Calculated properties

DFT (LDA) predicts that a sheet of GeSe has a theoretical smallest direct gap of 2.405 eV.
PET-MAD-S 1.6 (machine-learned potential) predicts that SiGe in Pmma, orthorhombic (ε_biax = -1.2% in the (100) plane) has a volume of 21 Å³/atom.
DFT-r2SCAN gives Ga6InSb7 in R3m, rhombohedral (-1% uniaxial deformation along [11-20]) an energy relative to the unstrained cell of 0.788 meV/atom and a uniaxial stress, positive in tension of -0.834 GPa.
DFT (LDA) gives AlGaO3 in R3c, rhombohedral (ε_biax = -1% in the (0001) plane) a hole mass (harmonic mean over directions) of 1.425 m_e and a mean in-plane stress, positive in tension of -5.631 GPa.
PBE0@PBE predicts that Li8SiO6 in P63cm, hexagonal has a theoretical band gap of 7.1 eV.
DFT-PBEsol predicts that θ-TaN in P-6m2 (+1% biaxial strain in the (0001) plane) has a strain normal to the (0001) plane of -0.359 %.
DFT-r2SCAN gives Ba6SiGeO10 in I-42m, tetragonal (ε_biax = -0.5% in the (110) plane) an electron effective mass of 0.60 m_e.
DFT-PBE gives Mo3WN2 in Imm2, orthorhombic (ε_biax = -0.8% in the (100) plane) a longest distance from N to its first shell of neighbours of 2.134 Å and a strain normal to the (100) plane of 0.432 %.
DFT-PBE predicts that InSc2YN4 in Pmm2, orthorhombic (ε_biax = +1.6% in the (001) plane) has an energy relative to the unstrained cell of 7.171 meV/atom and a mean in-plane stress, positive in tension of 5.915 GPa.
DFT-PBEsol gives AlIn2P2Sb in Imm2, orthorhombic (keeping the In2AlAs2Sb lattice) a lowest optical phonon at the zone centre (negative if imaginary) of 52.75 cm⁻¹.
PET-MAD-S 1.6 (machine-learned potential) gives Ge2SSe in P4/nmm, tetragonal a lowest optical phonon at the zone centre (negative if imaginary) of -132.8 cm⁻¹.
PBE+D3(BJ) predicts that AuAlCl4 in C2/m has a formation energy of -1.0 eV/atom.
DFT-PBEsol predicts that PbSc2SrO6 in P4/mmm, tetragonal (at p = 9 GPa) has a density of states within about 0.2 eV of the Fermi level of 0.967 states/eV per atom.
DFT-PBE predicts that SrAsFeMnO6 in R3, rhombohedral has a lattice constant a of 5.527 Å, a lattice constant c of 13.99 Å, a density of 4.972 g/cm³ and a mean distance to the nearest neighbour of 1.915 Å.
DFT-r2SCAN gives YPtBi in F-43m (+1.6% uniaxial strain along [001]) a lowest optical phonon at the zone centre (negative if imaginary) of 108.3 cm⁻¹.
LAK gives CdCs2SeSO6 in R3m, rhombohedral a volume of 19 Å³/atom.
DFT-PBEsol predicts that ZrHfSiO6 in P2 (at 1 GPa) has a theoretical band gap of 4.7 eV.
PET-MAD-S 1.6+D3(BJ) (machine-learned potential) predicts that AgHF2 in R-3m, rhombohedral has an elastic constant C11 of 42.42 GPa, an elastic constant C12 of 42.72 GPa, an elastic constant C13 of 57.92 GPa, an elastic constant C33 of 94.46 GPa and an elastic constant C44 of -0.53 GPa.
DFT-r2SCAN gives MgCdZn2S4 in P3m1 (-2% biaxial strain in the (0001) plane) a lattice constant a of 3.857 Å, a lattice constant c of 13.15 Å, a density of 3.878 g/cm³, a mean distance to the nearest neighbour of 2.360 Å, a shortest distance from Zn to its first shell of neighbours of 2.318 Å and a longest distance from Zn to its first shell of neighbours of 2.358 Å.
DFT-PBE gives Hg5SSe3Te in Imm2, orthorhombic a formation energy of -0.2 eV/atom.
DFT (LDA) gives PdHg3Mn4 in Im-3m, cubic a density of 12.54 g/cm³, a mean distance to the nearest neighbour of 2.712 Å, a lattice constant a of 6.263 Å and a mean distance from the Hg site to its 8 nearest neighbours of 2.712 Å.
MACE-MPA-0 (machine-learned potential) predicts that InGaMgO4 in R3m has a volume of 12 Å³/atom.
optB88-vdW gives NiTi2CN2 in P3m1, trigonal a volume of 10 Å³/atom.
vdW-DF gives ZrTe2 in P-3m1, trigonal a density of states within about 0.2 eV of the Fermi level of 0.222 states/eV per atom and a mean Fermi velocity of 3.705 10⁵ m/s.